Computed values

At the B3LYP-D4/C-PCM with no outer waters level, Ir(OH)3(H2O)3⁺ (aq) (octahedral structure, 2S + 1 = 2) shows a shortest bond distance r(Ir–OH) of 1.926 angstrom, a greatest iridium–oxygen distance to coordinated OH⁻ of 1.965 angstrom, a shortest bond distance between iridium and an aqua ligand of 2.059 angstrom and a longest Ir–O(H2O) bond of 2.141 angstrom.